Simulation summary

rhombohedral NaYF4 (space group R-3m), [0001] axis strained uniaxially by +1% by PBE (remark: without LO-TO splitting) → highest phonon wavenumber at q = 0 (without LO–TO splitting) 433 cm⁻¹
SnSi3CGe3 (space group Pmm2) by r2SCAN → longest Sn bond length in the first coordination shell 2.571 Å